{"formula": "Be2SnSiAs4", "sg": "Pc", "case": "(120) surface", "xc": "r²SCAN", "specific surface energy [J/m^2]": 0.76}
{"formula": "Hf2Ti4AuC4Cl3", "sg": "C2/m", "xc": "GGA-PBEsol", "mean atomic volume [Å3/atom]": 14.4}
{"formula": "ThFe2Co2Si2P10", "sg": "C2/m", "xc": "HSE06", "calculated minimum direct energy gap [eV]": 0.51, "calculated Eg (with SOC) [eV]": 0.45}
{"formula": "Re2FeNi12Rh8B6", "sg": "Fm-3m", "xc": "r²SCAN", "bulk elastic modulus [GPa]": 268}
{"formula": "V4O9", "sg": "C2/m", "expt.": "V4O9 (orthorhombic, Pnma): density = 3.77 g/cm³ (X-ray density)", "xc": "r²SCAN", "volumetric mass density [g/cm³]": 3.89, "E_hull (compound itself excluded from the hull) [meV atom⁻¹]": 12, "E_coh [eV/atom]": 5.95, "DOS(EF) [per eV per atom]": 0.28}
{"formula": "Pt6Sn5", "sg": "C2/c", "xc": "r²SCAN", "formation energy from the elements [eV/atom]": -0.51}
{"formula": "Co2WN3", "sg": "Imm2", "case": "(051) surface plane", "xc": "r²SCAN", "specific surface energy [J/m^2]": 1.29}
{"formula": "Sc17RuTaMo2O36", "sg": "P1", "xc": "r²SCAN", "formation energy from the elements [eV/atom]": -3.41}
{"formula": "Bi4Nb4O15Cl2", "sg": "P-1", "xc": "r2SCAN+D4", "magnetization M [μB per atom]": 0.00}
{"formula": "CoAu2Ge2", "sg": "P-3m1", "xc": "r²SCAN", "remark": "the magnetic order is undecided", "magnetization M [μB per atom]": 0.00}
{"formula": "Hf2TlN", "sg": "P6_3/mmc", "xc": "r2SCAN+rVV10", "magnetization M [μB per atom]": 0.00}
{"formula": "Rb4La4Ta6ReSbO28", "sg": "P1", "xc": "r2SCANh", "mean atomic volume [Å3/atom]": 15.2}